hydroxylated α-cristobalite SiO2(101) (single silanols, 4.9 OH/nm²), band of the umbrella of CH3 bonded to Si (3 modes per cell) at the reacting site before the step O-SiMe3* + Sn(NMe2)4 → O-Sn(NMe2)3* + SiMe3(NMe2) (earlier: SiMe3(NMe2) binds at O-H and loses NMe2 as HNMe2), 1.6 nm² per periodic cell
functional: rev-vdW-DF2
remark: not checked against measurements
infrared intensity per cell for polarization perpendicular to the surface: 16 km/mol